| Compound | Case | Method | Remark | Lower limit of log10 of the uptake rate on TiN(100) over that on SiO2 (150 °C) | Upper limit of log10 of the uptake rate on TiN(100) over that on SiO2 (150 °C) |
|---|---|---|---|---|---|
| bare (100) face of TiN vs. amorphous SiO2 with 4.1 OH per nm² | initial uptake of (2,4-dimethylpentadienyl)(ethylcyclopentadienyl)ruthenium after the inhibitor butanal (100 Pa; a full layer wherever it stays), p_precursor = 10 Pa | transition-state theory on rev-vdW-DF2//r2SCAN+rVV10 (no better than guessing on published processes) | this method missed its lab check on sticking probabilities; first steps on ideal surfaces, not a film's selectivity; one patch of a glass that a learned potential made; the limits are for a further step that takes 1 s or no time; the slab has a lower form; this approach missed its lab check on selectivity; uptake on SiO2 is rough; uptake on TiN(100) may be too low | -76.9 | -67.5 |